| compound | space group | case | functional | remark | result |
|---|---|---|---|---|---|
| MnCoAl2 | - | (110)-oriented film, about 8 Å thick | DFT (r2SCAN) | - | density of states within about 0.2 eV of the Fermi level 0.453 states/eV per atom; spin polarisation near the Fermi level -38.94 %; largest spin moment on one atom 3.407 μB |
| Si3CGe2(11-20) surface | P3m1 | 7.3 Å film | AM05 | - | density of states within about 0.2 eV of the Fermi level 0.226 states/eV per atom |
| ordered Hf0.5Zr0.5(11-20) surface | P-6m2 | 7.9 Å film | DFT (PBE) | doubtful | density of states within about 0.2 eV of the Fermi level 0.895 states/eV per atom |
| ThNi(100) surface | Pnma | 20.8 Å film | DFT (PBEsol) | - | density of states within about 0.2 eV of the Fermi level 0.967 states/eV per atom |